Simulation summary

formula	symmetry	system	method	remark	result
OsAl	Pm-3m	-	DFT-r2SCAN	not checked against measurements	bulk ballistic conductance per unit area along [1-10] at room temperature 1.36 ×10¹⁵ S/m²
Al3Hf	I4/mmm	TiAl3 prototype, Pearson symbol tI8	RPBE on rescaled r²SCAN geometries	not checked against measurements	bulk ballistic conductance per unit area along [110] at room temperature 0.454 ×10¹⁵ S/m²
OsSi	Pm-3m	-	DFT-r2SCAN	not checked against measurements	bulk ballistic conductance per unit area along [001] at room temperature 0.434 ×10¹⁵ S/m²
Al3Ir	P63/mmc	-	DFT-r2SCAN	not checked against measurements	bulk ballistic conductance per unit area along [11-20] at room temperature 0.235 ×10¹⁵ S/m²
Ni	Fm-3m	-	RPBE on rescaled PBEsol geometries	not checked against measurements	bulk ballistic conductance per unit area along [100] at room temperature 1.76 ×10¹⁵ S/m²